{"formula": "Ti2CAs", "sg": "P63/mmc", "xc": "DFT (LDA)", "volume [Å³/atom]": 13}
{"formula": "HfZrSc2Ga4Sb4", "sg": "I4mm", "xc": "DFT-HSE06", "volume [Å³/atom]": 22}
{"formula": "Al3ZnIn2", "sg": "P4/mmm", "xc": "r²SCAN+SOC", "volume [Å³/atom]": 19}
{"formula": "Li2TlGaTe4", "sg": "I-4", "xc": "PET-OMat-S (machine-learned potential)", "volume [Å³/atom]": 33}